Computed values

At the r²SCAN level, LaAuZn4 [Cmcm] shows a calculated band gap of 0.0 eV. According to r2SCAN+U, CaCo12O19 [P63/mmc] has a calculated band gap of 0.3 eV. According to r²SCAN, PuIrH3 [P-1] has a calculated band gap of 0.1 eV. According to HSE06, Hf2MoO4(PO4)2 [Pbcn] has a calculated band gap of 4.8 eV. At the HSE06 level, Cs2H2P2O7 [C2/c] shows a calculated band gap of 7.1 eV. At the HSE06 level, TbMoO4Br [P-1] (remark: 4f levels left out) shows a calculated band gap of 2.8 eV. According to r²SCAN, Sr2AgIn4Al3 [P-4m2] has a calculated band gap of 0.0 eV. At the r²SCAN level, La3O2F5 [Pnma] shows a calculated band gap of 5.6 eV. According to r2SCAN+U, Rb2LaCeO4 [P2/m] has a calculated band gap of 1.0 eV. At the HSE06 level, NbTe3 [Cmcm] shows a calculated band gap of 0.0 eV. According to r2SCAN+rVV10, C12H36Br2P4Tc [I-42m] has a calculated band gap of 0.8 eV. At the r²SCAN level, MgV2O6 [P21] shows a calculated band gap of 1.7 eV. In experiments on TlCl (CsCl structure, Pm-3m), the band gap is 3.25 eV (4.2 K, indirect, X6+ to R6-). At the HSE06 level, TlCl [Cmcm] shows a calculated band gap of 3.0 eV. According to HSE06, KZnSeF [P63mc] has a calculated band gap of 3.2 eV. At the HSE06 level, RaNi2S4 [P21/m] shows a calculated band gap of 2.0 eV. At the HSE06 level, ordered TiI1.5Cl1.5 [Amm2] shows a calculated band gap of 2.2 eV. According to r²SCAN, Y3Co7Ni2 [R-3m] has a calculated band gap of 0.0 eV. At the HSE06 level, Ti4SnC3 [P63/mmc] shows a calculated band gap of 0.0 eV. According to HSE06, RbGdSeS [R3m] has a calculated band gap of 2.9 eV. According to HSE06, Ca3MoO6 [C2/m] has a calculated band gap of 3.7 eV. According to HSE06, InP5 [Pmc21] has a calculated band gap of 0.9 eV. According to HSE06, K2NaInCl4 [P2/m] has a calculated band gap of 3.9 eV. At the HSE06 level, Ge7Si25 [P1] shows a calculated band gap of 1.1 eV. According to HSE06, Rb2CdPu3O12 [P1] has a calculated band gap of 2.4 eV. According to HSE06, NaBa2LaF8 [I-4m2] has a calculated band gap of 8.8 eV. According to HSE06, CsNiBr3 [P63/mmc] has a calculated band gap of 3.7 eV. According to HSE06, Ag2Mn3Br8 [R-3m] has a calculated band gap of 3.7 eV. At the HSE06 level, C10H10Cl2N2 [P-1] shows a calculated band gap of 4.5 eV. According to HSE06, K2CdGe2O6 [C2221] has a calculated band gap of 4.2 eV. According to HSE06, CaC4O4 [I41/amd] has a calculated band gap of 5.4 eV. At the HSE06 level, KLaFe(CN)6 [P-31c] shows a calculated band gap of 5.2 eV. At the r2SCAN+rVV10 level, Rb2HfI4Br2 [I4/mmm] shows a calculated band gap of 2.4 eV.